Computed values

RbS3SnTl (space group Cmcm, No. 63) | r2SCAN+rVV10 shifted to the HSE06 gap | index of refraction for a-polarized light (589 nm): 2.56 | n (E ∥ b, λ = 589 nm): 2.62 | refractive index nc at 589 nm: 2.58
K2Rh3S4 (space group Fmmm, No. 69) | r2SCAN shifted to the HSE06 gap | index of refraction for a-polarized light (589 nm): 3.29 | n (E ∥ b, λ = 589 nm): 3.29 | refractive index nc at 589 nm: 2.54
C4H6ON2S2 (space group P-1) | r2SCAN+rVV10 shifted to the HSE06 gap | n (λ = 589 nm, E at 39° to c): 1.59 | n (λ = 589 nm, E at 55° to c): 1.88 | index of refraction at 30° to the b-axis for a wavelength of 589 nm: 2.17
Br6InNaTl2 (space group R-3, No. 148) | r2SCAN+rVV10 shifted to the HSE06 gap | real part of the refractive index at 589 nm with the electric field perpendicular to c: 2.08 | refractive index nc at 589 nm: 2.06
CrCsP2S4Se3 (space group C2, No. 5) | r2SCAN+rVV10 shifted to the HSE06 gap | refractive index nc at 589 nm: 2.35 | n (E ∥ b, λ = 589 nm): 2.53 | RI (589 nm, ⊥ bc plane): 2.67
Rb2CaPaSe4 (space group P2/m) | r2SCAN+rVV10 shifted to the HSE06 gap | n (λ = 589 nm, E at 36° to c): 2.13 | n (E ∥ b, λ = 589 nm): 2.24 | refractive index at 589 nm in a direction 18° from the a axis: 2.27
K2Se4SnZn (space group I-42m, No. 121) | r2SCAN+rVV10 shifted to the HSE06 gap | real part of the refractive index at 589 nm with the electric field perpendicular to c: 2.44 | refractive index nc at 589 nm: 2.76
AgCl6CsSc (space group C2, No. 5) | r2SCAN+rVV10 shifted to the HSE06 gap | refractive index at 589 nm in a direction 37° from the a axis: 1.59 | n (λ = 589 nm, E at 41° to c): 2.01 | n (E ∥ b, λ = 589 nm): 2.19